DFT results

At the HISS level, N_O in a-InGaZnO4 (remark: a learned potential made the glass; not checked against measurements, and a related check on crystals missed; a single hole may be bound too weakly) shows a standard deviation over sites of the effective correlation energy U of 0.59 eV.